{"formula": "RuNiBi2", "sg": "P-3m1", "case": "(0001)-plane biaxial strain: +1.6%, cell clamped out of plane", "xc": "MACE-MPA-0 (machine-learned potential)", "E_strained − E_unstrained [meV/atom]": 6.316, "mean in-plane normal stress in the tension-positive convention [GPa]": 2.975}
{"formula": "ZrHf2C2N", "sg": "P3m1", "case": "at the lattice parameters of TiHf2C2N", "xc": "DFT (PBEsol)", "density of states N(E) averaged over approximately EF ± 0.2 eV [states/eV per atom]": 0.162, "Drude ħω_p (rms average over x, y and z) [eV]": 5.650, "unscreened plasma energy in the basal plane [eV]": 6.022, "free-carrier plasma energy in the c direction [eV]": 4.822, "ρ × λ (directional average) [10⁻¹⁶ Ω m²]": 14.31, "in-plane ρλ product [10⁻¹⁶ Ω m²]": 12.60}
{"formula": "Al4As3Sb", "sg": "R3m", "case": "+1% biaxial strain in the (0001) plane", "xc": "PET-OMAD-S (machine-learned potential)", "average volume per atom [Å³ per atom]": 24.7}
{"formula": "ZrHfN2", "sg": "P4/mmm", "xc": "DFT (PBEsol)", "density of states N(E) averaged over approximately EF ± 0.2 eV [states/eV per atom]": 0.300, "mean carrier speed at the Fermi energy [10⁵ m/s]": 10.43, "shear modulus (VRH average) [GPa]": 167.3, "isotropic Young's modulus in the Voigt–Reuss–Hill (VRH) scheme [GPa]": 417.8, "elastic stiffness coefficient c11 [GPa]": 496.7, "elastic stiffness coefficient c12 [GPa]": 234.8}